Simulation summary

[BEEF-vdW] fluorite-type SrCl2: lattice constant a = 7.100 Å [lab value: a = 6.99 Å (CaF2 type)]